Calculated properties

compound  case  method  remark  bond distance R(F–Zn) [Å]  d(F–Al_ads) [Å]
fluorinated wurtzite ZnO(10-10), with 11.9 F per nm²  surface F atom (bonded to Zn, and to Al of the adsorbate; 0.1 Å below the adsorbate-free surface's top heavy atom) beside reacted AlMe2Cl (split into C2H6Al (on F, O and Zn) and Cl (on Zn)), coverage 0.75 per nm²  r2SCAN+rVV10  the surface is metastable, as it has a lower form; other products may be lower  1.94  1.73